## Ag₂CuIn in I4/mmm
DFT-LDA results
remark: doubtful
average Fermi velocity: 11.42 10⁵ m/s

## full-Heusler CrCo₂Al
HSE results
remark: without LO-TO splitting
top zone-centre optical mode: 353 1/cm

## CeZrPd₂Sb₂ in P3̄m1
DFT-LDA results
remark: not the ground state
formation energy: -0.9 eV/atom

## Sc₂AlN₃ in C2/m
PET-OMAD-S (machine-learned potential) results
volume: 10 Å³/atom

## Na2LiSb in Fm-3m
r²SCAN+D4 results
computed E_gap: 1.1 eV

## Cs₂ZnCl₅ in P4/mmm
r²SCAN results
mass per unit volume: 3.259 g/cm³
mean nearest-neighbour (NN) spacing: 2.688 Å
a-axis length: 7.044 Å
lattice constant c: 5.221 Å
nearest-neighbor distance averaged over Cl atoms: 2.418 Å

## HfZrZnIn in I4/mmm
rMS-RPBEl results
volume: 20 Å³/atom

## NaTi₂BiO₆ in R3
HSE results
computed direct band gap: 4.153 eV
measured: Na0.5Bi0.5TiO3 (alloy, R3c): optical gap = 3.03 eV (ceramic, direct-gap Tauc extrapolation, UV-visible Tauc plot)